Calculations on an O atom (neighbours Ga at 1.91 Å (which has 5 O), Ga at 1.97 Å (5 O), Ga at 1.97 Å (6 O); 2.43 Å from the defect) at interstitial H (charge -1; as H on metal; nearest metals Zn at 1.6 Å, Ga at 1.8 Å, Ga at 2.6 Å, Ga at 3.2 Å and In at 3.2 Å) in a-InGaZnO (In:Ga:Zn = 1:2:1) with r2SCAN (remark: not checked against measurements; a learned potential made the glass; usually not the lowest form at this charge; includes a lasting rearrangement of the glass; without the cell's charged background, about 0.2 eV higher per unit of positive charge; with the core hole its sign may differ) yield an O 1s XPS binding energy shift (initial-state approximation) referenced to the mean of all O sites in the defect-free film of -0.47 eV and an initial-state contribution to the O 1s binding energy shift, referenced to the same atom with no defect present of -0.93 eV.

Calculations on an O atom (bonded to 2 In and 2 Zn; 3.49 Å from the defect) at an O vacancy holding one H (charge -1; as H on metal; the missing O was bonded to 1 In and 3 Zn; nearest metals In at 1.6 Å, Zn at 2.0 Å, Zn at 2.0 Å, Zn at 2.2 Å and Zn at 3.1 Å) in a-InGaZnO (In:Ga:Zn = 2:1:3) with r2SCAN (remark: not checked against measurements; a learned potential made the glass; it may ionize in a larger cell; metals trap two of the electrons, and in HSE06 such forms are almost never as stable as charge +1; without the cell's charged background, about 0.2 eV higher per unit of positive charge; with the core hole its sign may differ) yield an O 1s XPS binding energy shift (initial-state approximation) referenced to the mean of all O sites in the defect-free film of 0.10 eV and an initial-state contribution to the O 1s binding energy shift, referenced to the same atom with no defect present of -0.26 eV.

With r2SCAN, we obtain for an O atom (neighbours Ga at 2.00 Å (which has 4 O), Ga at 2.01 Å (6 O), In at 2.18 Å (5 O), In at 2.22 Å (5 O); 2.34 Å from the defect) at interstitial H (charge -1; as H on metal; nearest metals Ga at 1.8 Å, In at 1.9 Å, Ga at 2.5 Å, Ga at 2.9 Å and Ga at 3.1 Å) in a-InGaO (In:Ga = 2:1) (remark: not checked against measurements; a learned potential made the glass; usually not the lowest form at this charge; without the cell's charged background, about 0.2 eV higher per unit of positive charge; with the core hole its sign may differ) an O 1s XPS binding energy shift (initial-state approximation) referenced to the mean of all O sites in the defect-free film of -0.11 eV and an initial-state contribution to the O 1s binding energy shift, referenced to the same atom with no defect present of -0.89 eV.

With r2SCAN, we obtain for an O atom (bonded to 1 In and 3 Zn; 2.95 Å from the defect) at an O vacancy (charge +2; the missing O was bonded to 1 In and 3 Zn; nearest metals Zn at 1.8 Å, In at 2.5 Å, Zn at 2.5 Å, Zn at 2.6 Å and In at 3.3 Å) in a-InZnO (In:Zn = 1:2) (remark: not checked against measurements; a learned potential made the glass; includes a lasting rearrangement of the glass; without the cell's charged background, about 0.2 eV higher per unit of positive charge; with the core hole its sign may differ) an O 1s XPS binding energy shift (initial-state approximation) referenced to the mean of all O sites in the defect-free film of 0.36 eV and an initial-state contribution to the O 1s binding energy shift, referenced to the same atom with no defect present of 0.39 eV.

With r2SCAN, we obtain for an O atom (bonded to 1 In and 2 Ga; 4.00 Å from the defect) at an O vacancy (charge +2; the missing O was bonded to 4 Ga; nearest metals Ga at 2.2 Å, Ga at 2.3 Å, Ga at 3.1 Å, Ga at 3.1 Å and Ga at 3.1 Å) in a-InGaO (In:Ga = 1:5) (remark: not checked against measurements; a learned potential made the glass; includes a lasting rearrangement of the glass; without the cell's charged background, about 0.2 eV higher per unit of positive charge; with the core hole its sign may differ) an O 1s XPS binding energy shift (initial-state approximation) referenced to the mean of all O sites in the defect-free film of -0.26 eV and an initial-state contribution to the O 1s binding energy shift, referenced to the same atom with no defect present of 0.31 eV.

With r2SCAN, we obtain for an O atom (bonded to 1 In, 1 Ga and 2 Zn; 2.73 Å from the defect) at an O vacancy (charge +2; the missing O was bonded to 2 In and 1 Ga; nearest metals In at 2.0 Å, Ga at 2.1 Å, Ga at 2.5 Å, In at 2.7 Å and Ga at 3.3 Å) in a-InGaZnO₄ (cooling rate 3 K/ps) (remark: not checked against measurements; a learned potential made the glass; without the cell's charged background, about 0.2 eV higher per unit of positive charge; with the core hole its sign may differ) an O 1s XPS binding energy shift (initial-state approximation) referenced to the mean of all O sites in the defect-free film of 0.08 eV and an initial-state contribution to the O 1s binding energy shift, referenced to the same atom with no defect present of 0.19 eV.

Calculations on an O atom (bonded to 3 Ga; 2.96 Å from the defect) at interstitial H (charge -1; as H on metal; nearest metals Ga at 1.5 Å, Ga at 2.7 Å, Ga at 2.8 Å, Ga at 3.2 Å and Zn at 3.4 Å) in a-GaZnO (Ga:Zn = 5:1) with r2SCAN (remark: not checked against measurements; a learned potential made the glass; usually not the lowest form at this charge; without the cell's charged background, about 0.2 eV higher per unit of positive charge; with the core hole its sign may differ) yield an O 1s XPS binding energy shift (initial-state approximation) referenced to the mean of all O sites in the defect-free film of 0.24 eV and an initial-state contribution to the O 1s binding energy shift, referenced to the same atom with no defect present of 0.04 eV.

Calculations on an O atom (bonded to 3 Ga; 3.49 Å from the defect) at interstitial H (charge +1; as a hydroxyl; nearest metals Ga at 2.4 Å, Ga at 2.5 Å, Ga at 2.8 Å, Ga at 3.0 Å and Ga at 3.1 Å) in amorphous form of Ga₂O₃ with r2SCAN (remark: not checked against measurements; a learned potential made the glass; includes a lasting rearrangement of the glass; without the cell's charged background, about 0.2 eV higher per unit of positive charge; with the core hole its sign may differ) yield an O 1s XPS binding energy shift (initial-state approximation) referenced to the mean of all O sites in the defect-free film of 0.01 eV and an initial-state contribution to the O 1s binding energy shift, referenced to the same atom with no defect present of -0.03 eV.

With r2SCAN, we obtain for an O atom (bonded to 1 In, 1 Ga and 1 Zn; to 2 In, 1 Ga and 1 Zn without the defect; 3.48 Å from the defect) at interstitial H (charge -1; as a hydroxyl; nearest metals Ga at 2.4 Å, Ga at 2.5 Å, In at 2.6 Å, In at 2.9 Å and Ga at 3.3 Å) in a-InGaZnO (In:Ga:Zn = 3:2:1) (remark: not checked against measurements; a learned potential made the glass; metals trap two of the electrons, and in HSE06 such forms are almost never as stable as charge +1; without the cell's charged background, about 0.2 eV higher per unit of positive charge; with the core hole its sign may differ) an O 1s XPS binding energy shift (initial-state approximation) referenced to the mean of all O sites in the defect-free film of -0.08 eV and an initial-state contribution to the O 1s binding energy shift, referenced to the same atom with no defect present of -0.20 eV.

Calculations on an O atom (bonded to 4 Zn; 3.55 Å from the defect) at an O vacancy (charge 0; the missing O was bonded to 1 Ga and 3 Zn; nearest metals Zn at 1.6 Å, Ga at 1.6 Å, Zn at 2.4 Å, Zn at 2.4 Å and Ga at 3.2 Å) in a-GaZnO (Ga:Zn = 1:5) with r2SCAN (remark: not checked against measurements; a learned potential made the glass; with the core hole its sign may differ) yield an O 1s XPS binding energy shift (initial-state approximation) referenced to the mean of all O sites in the defect-free film of 0.17 eV and an initial-state contribution to the O 1s binding energy shift, referenced to the same atom with no defect present of -0.22 eV.

Calculations on an O atom (bonded to 2 In and 2 Ga; to 1 In and 2 Ga without the defect; 3.05 Å from the defect) at an O vacancy (charge +2; the missing O was bonded to 1 In and 2 Zn; nearest metals Zn at 2.0 Å, Zn at 2.4 Å, In at 2.7 Å, Ga at 3.1 Å and Ga at 3.5 Å) in a-InGaZnO (In:Ga:Zn = 1:1:2) with r2SCAN (remark: not checked against measurements; a learned potential made the glass; without the cell's charged background, about 0.2 eV higher per unit of positive charge; with the core hole its sign may differ) yield an O 1s XPS binding energy shift (initial-state approximation) referenced to the mean of all O sites in the defect-free film of 0.39 eV and an initial-state contribution to the O 1s binding energy shift, referenced to the same atom with no defect present of -0.06 eV.

Calculations on an O atom (bonded to 1 Ga and 3 Zn; 3.04 Å from the defect) at an O vacancy holding two H (charge 0; as two H on metals; the missing O was bonded to 2 Ga and 1 Zn; nearest metals Zn at 1.7 Å, Ga at 2.3 Å, Ga at 2.3 Å, Zn at 3.4 Å and Ga at 3.4 Å) in amorphous Ga-Zn oxide (Ga:Zn = 1:2) with r2SCAN (remark: not checked against measurements; a learned potential made the glass; with the core hole its sign may differ) yield an O 1s XPS binding energy shift (initial-state approximation) referenced to the mean of all O sites in the defect-free film of 0.49 eV and an initial-state contribution to the O 1s binding energy shift, referenced to the same atom with no defect present of -0.18 eV.

With r2SCAN, we obtain for an O atom (bonded to 1 In and 2 Ga; 3.96 Å from the defect) at an O vacancy (charge +2; the missing O was bonded to 3 In and 1 Ga; nearest metals In at 2.1 Å, Ga at 2.2 Å, In at 2.3 Å, In at 2.6 Å and Ga at 3.4 Å) in a-InGaO (In:Ga = 1:1) (remark: not checked against measurements; a learned potential made the glass; without the cell's charged background, about 0.2 eV higher per unit of positive charge; with the core hole its sign may differ) an O 1s XPS binding energy shift (initial-state approximation) referenced to the mean of all O sites in the defect-free film of 0.36 eV and an initial-state contribution to the O 1s binding energy shift, referenced to the same atom with no defect present of 0.35 eV.

Calculations on an O atom (bonded to 4 In; 3.46 Å from the defect) at interstitial H (charge -1; as a hydroxyl; nearest metals In at 2.4 Å, Ga at 2.5 Å, In at 2.8 Å, In at 2.8 Å and In at 3.2 Å) in a-InGaZnO (In:Ga:Zn = 2:1:1) with r2SCAN (remark: not checked against measurements; a learned potential made the glass; it may ionize in a larger cell; metals trap two of the electrons, and in HSE06 such forms are almost never as stable as charge +1; includes a lasting rearrangement of the glass; without the cell's charged background, about 0.2 eV higher per unit of positive charge; with the core hole its sign may differ) yield an O 1s XPS binding energy shift (initial-state approximation) referenced to the mean of all O sites in the defect-free film of -0.16 eV and an initial-state contribution to the O 1s binding energy shift, referenced to the same atom with no defect present of 0.06 eV.

With r2SCAN, we obtain for an O atom (bonded to 3 In; 2.46 Å from the defect) at an O vacancy (charge +2; the missing O was bonded to 3 In and 1 Ga; nearest metals In at 2.4 Å, In at 2.5 Å, In at 2.5 Å, Ga at 2.5 Å and Ga at 3.2 Å) in amorphous In-Ga-Zn oxide (In:Ga:Zn = 1:4:1) (remark: not checked against measurements; a learned potential made the glass; includes a lasting rearrangement of the glass; without the cell's charged background, about 0.2 eV higher per unit of positive charge; with the core hole its sign may differ) an O 1s XPS binding energy shift (initial-state approximation) referenced to the mean of all O sites in the defect-free film of -0.69 eV and an initial-state contribution to the O 1s binding energy shift, referenced to the same atom with no defect present of 0.01 eV.

Calculations on an O atom (bonded to 3 In; 3.06 Å from the defect) at interstitial H (charge -1; as a hydroxyl; nearest metals In at 2.7 Å, In at 2.8 Å, In at 2.8 Å, In at 3.0 Å and In at 3.0 Å) in amorphous In-Ga-Zn oxide (In:Ga:Zn = 10:1:1) with r2SCAN (remark: not checked against measurements; a learned potential made the glass; metals trap two of the electrons, and in HSE06 such forms are almost never as stable as charge +1; includes a lasting rearrangement of the glass; without the cell's charged background, about 0.2 eV higher per unit of positive charge; with the core hole its sign may differ) yield an O 1s XPS binding energy shift (initial-state approximation) referenced to the mean of all O sites in the defect-free film of -0.39 eV and an initial-state contribution to the O 1s binding energy shift, referenced to the same atom with no defect present of 0.08 eV.

Calculations on an O atom (neighbours Zn at 1.95 Å (which has 4 O), Ga at 1.96 Å (3 O), Zn at 1.98 Å (4 O), In at 2.21 Å (5 O); 3.21 Å from the defect) at an O vacancy (charge 0; the missing O was bonded to 1 Ga and 2 Zn; nearest metals Zn at 1.3 Å, Ga at 1.6 Å, Ga at 2.8 Å, Zn at 2.9 Å and Zn at 3.4 Å) in amorphous In-Ga-Zn oxide (In:Ga:Zn = 1:3:6) with r2SCAN (remark: not checked against measurements; a learned potential made the glass; with the core hole its sign may differ) yield an O 1s XPS binding energy shift (initial-state approximation) referenced to the mean of all O sites in the defect-free film of 0.19 eV and an initial-state contribution to the O 1s binding energy shift, referenced to the same atom with no defect present of 0.54 eV.

With r2SCAN, we obtain for an O atom (bonded to 3 Ga; 3.63 Å from the defect) at interstitial H (charge -1; as a hydroxyl; nearest metals Zn at 2.4 Å, Ga at 2.4 Å, In at 2.7 Å, Zn at 2.8 Å and Zn at 2.8 Å) in a-InGaZnO (In:Ga:Zn = 1:3:2) (remark: not checked against measurements; a learned potential made the glass; metals trap two of the electrons, and in HSE06 such forms are almost never as stable as charge +1; without the cell's charged background, about 0.2 eV higher per unit of positive charge; with the core hole its sign may differ) an O 1s XPS binding energy shift (initial-state approximation) referenced to the mean of all O sites in the defect-free film of 0.04 eV and an initial-state contribution to the O 1s binding energy shift, referenced to the same atom with no defect present of 0.15 eV.

With r2SCAN, we obtain for an O atom (bonded to 4 In; 2.99 Å from the defect) at an O vacancy (charge +2; the missing O was bonded to 3 In; nearest metals In at 2.2 Å, In at 2.4 Å, In at 2.7 Å, Zn at 2.9 Å and In at 3.4 Å) in a-InZnO (In:Zn = 5:1) (remark: not checked against measurements; a learned potential made the glass; without the cell's charged background, about 0.2 eV higher per unit of positive charge; with the core hole its sign may differ) an O 1s XPS binding energy shift (initial-state approximation) referenced to the mean of all O sites in the defect-free film of 0.26 eV and an initial-state contribution to the O 1s binding energy shift, referenced to the same atom with no defect present of -0.03 eV.

With r2SCAN, we obtain for an O atom (bonded to 3 In and 1 Zn; 3.78 Å from the defect) at interstitial H (charge -1; as H on metal; nearest metals Zn at 1.6 Å, Zn at 1.7 Å, Zn at 2.7 Å, In at 2.9 Å and Zn at 3.2 Å) in a-InZnO (In:Zn = 1:3) (remark: not checked against measurements; a learned potential made the glass; usually not the lowest form at this charge; includes a lasting rearrangement of the glass; without the cell's charged background, about 0.2 eV higher per unit of positive charge; with the core hole its sign may differ) an O 1s XPS binding energy shift (initial-state approximation) referenced to the mean of all O sites in the defect-free film of 0.28 eV and an initial-state contribution to the O 1s binding energy shift, referenced to the same atom with no defect present of 0.00 eV.

With r2SCAN, we obtain for an O atom (bonded to 4 Zn; 2.39 Å from the defect) at an O vacancy with one H 3.3 Å away (charge -1; as H on metal; the missing O was bonded to 2 In and 2 Zn; the metals nearest to the vacant site are In at 1.6 Å, Zn at 1.8 Å, Zn at 2.0 Å, Zn at 2.3 Å and Zn at 3.6 Å) in a-InGaZnO (In:Ga:Zn = 5:1:6) (remark: not checked against measurements; a learned potential made the glass; it may ionize in a larger cell; metals trap two of the electrons, and in HSE06 such forms are almost never as stable as charge +1; without the cell's charged background, about 0.2 eV higher per unit of positive charge; with the core hole its sign may differ) an O 1s XPS binding energy shift (initial-state approximation) referenced to the mean of all O sites in the defect-free film of -0.41 eV and an initial-state contribution to the O 1s binding energy shift, referenced to the same atom with no defect present of -0.03 eV.

Calculations on an O atom (bonded to 2 In and 2 Zn; 3.00 Å from the defect) at interstitial H (charge -1; as a hydroxyl; nearest metals Zn at 2.4 Å, Zn at 2.4 Å, Zn at 2.6 Å, Zn at 2.8 Å and In at 2.9 Å) in a-InZnO (In:Zn = 1:5) with r2SCAN (remark: not checked against measurements; a learned potential made the glass; it may ionize in a larger cell; metals trap two of the electrons, and in HSE06 such forms are almost never as stable as charge +1; without the cell's charged background, about 0.2 eV higher per unit of positive charge; with the core hole its sign may differ) yield an O 1s XPS binding energy shift (initial-state approximation) referenced to the mean of all O sites in the defect-free film of -0.16 eV and an initial-state contribution to the O 1s binding energy shift, referenced to the same atom with no defect present of 0.04 eV.

With r2SCAN, we obtain for an O atom (bonded to 2 In and 2 Zn; 2.87 Å from the defect) at an O vacancy (charge +2; the missing O was bonded to 2 In and 2 Zn; nearest metals In at 2.1 Å, Zn at 2.2 Å, In at 2.6 Å, Zn at 2.8 Å and In at 3.4 Å) in a-InGaZnO (In:Ga:Zn = 5:1:3) (remark: not checked against measurements; a learned potential made the glass; without the cell's charged background, about 0.2 eV higher per unit of positive charge; with the core hole its sign may differ) an O 1s XPS binding energy shift (initial-state approximation) referenced to the mean of all O sites in the defect-free film of 0.35 eV and an initial-state contribution to the O 1s binding energy shift, referenced to the same atom with no defect present of 0.22 eV.

With r2SCAN, we obtain for an O atom (bonded to 4 In; 3.27 Å from the defect) at an O vacancy with one H 3.3 Å away (charge -1; as H on metal; the missing O was bonded to 3 In and 1 Zn; the metals nearest to the vacant site are In at 1.8 Å, In at 1.9 Å, In at 2.0 Å, In at 3.4 Å and In at 3.5 Å) in amorphous In-Zn oxide (In:Zn = 2:1) (remark: not checked against measurements; a learned potential made the glass; metals trap two of the electrons, and in HSE06 such forms are almost never as stable as charge +1; without the cell's charged background, about 0.2 eV higher per unit of positive charge; with the core hole its sign may differ) an O 1s XPS binding energy shift (initial-state approximation) referenced to the mean of all O sites in the defect-free film of 0.12 eV and an initial-state contribution to the O 1s binding energy shift, referenced to the same atom with no defect present of -0.08 eV.